Computed values

Calculations on the reaction Si2H6* → 2 SiH3* on Ni-terminated δ-Ni2Si(100) (axes b < a < c) precovered with 2.9 CH2CHCH2 per nm² (1.05 nm² cell) with r²SCAN+rVV10//rev-vdW-DF2 (remark: the same calculation in rev-vdW-DF2 missed its lab check on clean surfaces' barriers; the layer rearranges into a higher form than its reference, and a lower one may exist; it may split as it lands; only an estimate, as no saddle converged) yield an Ea from the adsorbed reactant of 0.78 eV.
With DD-PBE0 on HSE06 geometries, we obtain for a Hf_Zr-F_O pair in monoclinic zirconium oxide (charge 0, spin 1/2, on the O site with 3 Zr at a mean 2.09 Å, about C1 symmetry, nucleus: Zr with 7 O at 2.04 to 2.28 Å, 3.37 Å from the atom with the most spin) a net spin within the atom's Voronoi cell of 0.049 electrons.